Computed values

| crystal | symmetry | functional | result |
|---|---|---|---|
| HgGe2Br4 | Cm | r2SCAN+rVV10 | Br 4p-band center vs. VBM (occupied states) -2.70 eV |
| NdCu4Al8 | No. 139 | r²SCAN | 450 nm reflectance 66 %; 550 nm reflectance 63 %; 633 nm reflectance 63 %; 650 nm reflectance 63 % |
| La6FeBr10 | No. 76 | r2SCAN+rVV10 | net magnetic moment μ 0.00 Bohr magnetons per atom |
| Pu2O2(CN2) | P-3m1 | r2SCAN shifted to the HSE06 gap | zero-frequency electronic refractive index 2.15; electronic contribution to the dielectric constant 4.62; index of refraction at 589 nm 2.25; double refraction at long wavelengths 0.175; Δn at 589 nm 0.132; Abbe no. 11 |
| LaAuIn3 | No. 107 | r²SCAN | plasma frequency 3.75 eV; Fermi velocity vF (rms) 6.92 ×10⁵ m/s; ρ0 × λ 27.9 ×10⁻¹⁶ Ω m²; plasma frequency along the direction where it is lowest 2.37 eV; maximum plasma frequency 4.27 eV; ρ × λ (best axis) 22.6 ×10⁻¹⁶ Ω m² |
| Ba3Np2PuO9 | C2/m | r²SCAN | net magnetic moment μ 0.00 Bohr magnetons per atom |
| K2UOS3 | No. 71 | r2SCAN+rVV10 | potassium 3p occupation number per atom 6.0; K 3p-band center vs. VBM (occupied states) -12.73 eV; uranium 6d occupation number per atom 2.5; U 6d-band center vs. VBM (occupied states) -4.16 eV; uranium 5f occupation number per atom 2.7; U 5f-band center vs. VBM (occupied states) -1.78 eV |
| NaBiMgS3 | No. 11 | r2SCAN shifted to the HSE06 gap | 589 nm refractive index along an indicatrix axis inclined at 18° to a 2.91; refractive index at 589 nm for light polarized along b 3.06; RI at 589 nm (19° from the c axis) 3.17 |
| Mg4Ag5Ga2 | No. 12 | r²SCAN | silver 4d occupation number per atom 9.8; occupied Ag 4d band center relative to the Fermi level -5.48 eV; gallium 4s occupation number per atom 1.6; occupied Ga 4s band center relative to the Fermi level -6.37 eV; gallium 4p occupation number per atom 3.1; occupied Ga 4p band center relative to the Fermi level -3.10 eV |
| Tl4Ce3ScS8 | No. 166 | r2SCAN+rVV10 | magnitude of the spin contribution to the cerium magnetic moment in the presence of SOC 0.97 Bohr magnetons; total spin magnetic moment with spin-orbit coupling 2.97 μB per formula unit |
| HfPd2Au4 | No. 12 | r²SCAN | density of states at the Fermi level 0.38 per eV per atom |
| Ag5Cr2F12 | No. 12 | r2SCAN+U shifted to the HSE06 gap | zero-frequency electronic refractive index 1.90; electronic contribution to the dielectric constant 3.61; double refraction at long wavelengths 0.319; Δn at 589 nm 2.039; direct optical absorption onset E_onset at 1 μm⁻¹ 1.98 eV; theoretical blueshift of the absorption onset from the bandgap 0.05 eV |
| HfPd6Cu2 | No. 12 | r²SCAN | unscreened Drude plasma energy 3.99 eV; lowest of the three principal unscreened plasma energies 3.58 eV; −Re(ε)/Im(ε) at a wavelength of 633 nm 0.26; solar absorptance αs (opaque) 37 %; fraction of daylight transmitted by a 10-nm-thick film 22 %; energy width ΔE of the hyperbolic window 0.00 eV |
| InGa3Bi | C2/m | r²SCAN | 450 nm reflectance 82 %; 550 nm reflectance 82 %; 633 nm reflectance 82 %; 650 nm reflectance 82 % |
| YAgS2 | No. 10 | r²SCAN | splitting of the top two valence bands 0.09 eV |
| K2Ce2VS6 | No. 12 | HSE06 | theoretical minimum vertical gap between the valence and conduction bands 0.27 eV |